{"formula": "monoclinic HfO2", "case": "vanadium-for-hafnium substitution, charge -1, spin 1, about C1 symmetry, nucleus: O with 3 Hf at 2.12 to 2.21 Å and 1 V at 2.18 Å, 2.18 Å from the atom with the most spin", "xc": "HSE06", "isotropic part of the ¹⁷O hyperfine tensor [MHz]": 2.15, "anisotropic ¹⁷O hyperfine coupling constant b (A∥ = a + 2b) [MHz]": 0.96, "¹⁷O nuclear quadrupole coupling e²Qq/h [MHz]": -0.99, "quadrupolar asymmetry parameter η_Q": 0.50, "atomic spin population (Voronoi partitioning) [electrons]": 0.014, "integrated s spin density inside the atomic PAW sphere [electrons]": -0.001}
{"formula": "anatase TiO2", "sg": "I41/amd", "case": "nickel-for-titanium substitution (Ni_Ti), charge -2, spin 1, about D2d symmetry, nucleus: O with 2 Ti at 1.83 to 1.91 Å and 1 Ni at 2.01 Å, 2.01 Å from the atom with the most spin, mean of 4 alike", "xc": "DD-PBE0 on HSE06 geometries", "isotropic part of the ¹⁷O hyperfine tensor [MHz]": -23.7, "anisotropic ¹⁷O hyperfine coupling constant b (A∥ = a + 2b) [MHz]": -3.22, "¹⁷O nuclear quadrupole coupling e²Qq/h [MHz]": -1.31, "atomic spin population (Voronoi partitioning) [electrons]": 0.032}
{"formula": "alpha-Al2O3", "sg": "R-3c", "case": "Pt on Al's site, charge -2, spin 1/2, about C1 symmetry, nucleus: O with 4 Al at 1.86 to 1.99 Å, 2.82 Å from the atom with the most spin", "xc": "DD-PBE0 on HSE06 geometries", "remark": "this charge is never the stable one", "isotropic part of the ¹⁷O hyperfine tensor [MHz]": -4.69, "anisotropic ¹⁷O hyperfine coupling constant b (A∥ = a + 2b) [MHz]": -1.37, "¹⁷O nuclear quadrupole coupling e²Qq/h [MHz]": 2.48, "atomic spin population (Voronoi partitioning) [electrons]": 0.006}
{"formula": "HfZrO4", "sg": "Pc", "case": "Ta on Hf's site next to Y on Hf's site, polar orthorhombic phase, Hf and Zr in alternate (001) planes, charge +1, spin 1/2, about C1 symmetry, nucleus: O with 2 Hf at 2.06 to 2.11 Å and 1 Zr at 2.18 Å, 2.71 Å from the atom with the most spin", "xc": "DD-PBE0 on HSE06 geometries", "remark": "a lower, rearranged state exists", "isotropic part of the ¹⁷O hyperfine tensor [MHz]": -6.08, "anisotropic ¹⁷O hyperfine coupling constant b (A∥ = a + 2b) [MHz]": -7.85, "¹⁷O nuclear quadrupole coupling e²Qq/h [MHz]": 0.86, "atomic spin population (Voronoi partitioning) [electrons]": 0.045}
{"formula": "β-Ga2O3", "case": "fluorine–iron defect pair (F_O–Fe_Ga), charge 0, spin 2, on the O site with 3 Ga at a mean 1.91 Å and the Ga site with 6 O at a mean 2.00 Å, about C1 symmetry, nucleus: O with 2 Ga at 1.81 to 1.82 Å and 1 Fe at 1.98 Å, 1.98 Å from the atom with the most spin", "xc": "HSE06", "isotropic part of the ¹⁷O hyperfine tensor [MHz]": -12.2, "anisotropic ¹⁷O hyperfine coupling constant b (A∥ = a + 2b) [MHz]": -1.07, "¹⁷O nuclear quadrupole coupling e²Qq/h [MHz]": 5.93, "quadrupolar asymmetry parameter η_Q": 0.39, "atomic spin population (Voronoi partitioning) [electrons]": 0.062, "integrated s spin density inside the atomic PAW sphere [electrons]": 0.005}
{"formula": "monoclinic ZrO2", "case": "carbon–magnesium defect pair (C_O–Mg_Zr), charge -1, spin 1/2, on the O site with 3 Zr at a mean 2.09 Å, about C1 symmetry, nucleus: O with 1 C at 1.40 Å, 1 Mg at 2.05 Å and 2 Zr at 2.12 to 2.53 Å, 1.4 Å from the atom with the most spin", "xc": "r²SCAN on HSE06 geometries", "remark": "this charge is never the stable one; in a test radical the isotropic part was over 25% off the all-electron value", "isotropic part of the ¹⁷O hyperfine tensor [MHz]": -26.3, "anisotropic ¹⁷O hyperfine coupling constant b (A∥ = a + 2b) [MHz]": -21.2}
{"formula": "rutile SnO2", "sg": "P42/mnm", "case": "Cd on Sn's site, charge 0, spin 1, about D2h symmetry, nucleus: O with 2 Sn at 2.04 Å and 1 Cd at 2.12 Å, 3.02 Å from the atom with the most spin, mean of 2 alike", "xc": "HSE06", "isotropic part of the ¹⁷O hyperfine tensor [MHz]": -23.6, "anisotropic ¹⁷O hyperfine coupling constant b (A∥ = a + 2b) [MHz]": -19.2, "¹⁷O nuclear quadrupole coupling e²Qq/h [MHz]": 8.37, "quadrupolar asymmetry parameter η_Q": 0.52, "atomic spin population (Voronoi partitioning) [electrons]": 0.229, "integrated s spin density inside the atomic PAW sphere [electrons]": 0.008}
{"formula": "MgO", "case": "zirconium-for-magnesium substitution (Zr_Mg), charge 0, spin 1, about D4h symmetry, nucleus: O with 5 Mg at 2.02 to 2.14 Å and 1 Zr at 2.21 Å, 2.21 Å from the atom with the most spin, mean of 4 alike", "xc": "r²SCAN on HSE06 geometries", "remark": "in a test radical the isotropic part was over 25% off the all-electron value", "isotropic part of the ¹⁷O hyperfine tensor [MHz]": -2.84, "anisotropic ¹⁷O hyperfine coupling constant b (A∥ = a + 2b) [MHz]": -3.35}
{"formula": "tetragonal SrTiO3", "case": "iridium-for-titanium substitution (Ir_Ti), charge +2, spin 3/2, about C1 symmetry, nucleus: O with 2 Ti at 1.87 to 2.05 Å and 2 Sr at 2.67 to 2.69 Å, 4.28 Å from the atom with the most spin, mean of 2 alike", "xc": "r²SCAN on HSE06 geometries", "remark": "some of the distortion may be the host's own; in a test radical the isotropic part was over 25% off the all-electron value", "isotropic part of the ¹⁷O hyperfine tensor [MHz]": -0.70, "anisotropic ¹⁷O hyperfine coupling constant b (A∥ = a + 2b) [MHz]": -0.75}
{"formula": "alpha-quartz SiO2", "sg": "P3221", "case": "osmium-for-silicon substitution (Os_Si), charge +2, spin 1, about C2 symmetry, nucleus: O with 1 Si at 1.72 Å and 1 Os at 1.77 Å, 1.77 Å from the atom with the most spin, mean of 2 alike", "xc": "HSE06", "remark": "the ground state is unsure", "isotropic part of the ¹⁷O hyperfine tensor [MHz]": -10.1, "anisotropic ¹⁷O hyperfine coupling constant b (A∥ = a + 2b) [MHz]": 8.97, "¹⁷O nuclear quadrupole coupling e²Qq/h [MHz]": -5.93, "quadrupolar asymmetry parameter η_Q": 0.27, "atomic spin population (Voronoi partitioning) [electrons]": 0.181, "integrated s spin density inside the atomic PAW sphere [electrons]": 0.003}
{"formula": "ZnO", "case": "nitrogen–sodium defect pair (N_O–Na_Zn), charge -1, spin 1/2, about C3v symmetry, nucleus: O with 4 Zn at 1.96 to 1.99 Å, 3.29 Å from the atom with the most spin, mean of 6 alike", "xc": "r²SCAN on HSE06 geometries", "remark": "in a test radical the isotropic part was over 25% off the all-electron value", "isotropic part of the ¹⁷O hyperfine tensor [MHz]": 1.98, "anisotropic ¹⁷O hyperfine coupling constant b (A∥ = a + 2b) [MHz]": -0.23}
{"formula": "bixbyite Y2O3", "case": "hafnium–oxygen defect pair (Hf_Y–O_i), charge 0, spin 1/2, on the Y site with 6 O at a mean 2.28 Å, about C1 symmetry, nucleus: O with 1 Hf at 2.14 Å and 3 Y at 2.22 to 2.34 Å, 2.51 Å from the atom with the most spin", "xc": "HSE06", "remark": "this charge is never the stable one", "isotropic part of the ¹⁷O hyperfine tensor [MHz]": -3.60, "anisotropic ¹⁷O hyperfine coupling constant b (A∥ = a + 2b) [MHz]": -3.36, "¹⁷O nuclear quadrupole coupling e²Qq/h [MHz]": -1.84, "quadrupolar asymmetry parameter η_Q": 0.86, "atomic spin population (Voronoi partitioning) [electrons]": 0.016, "integrated s spin density inside the atomic PAW sphere [electrons]": 0.001}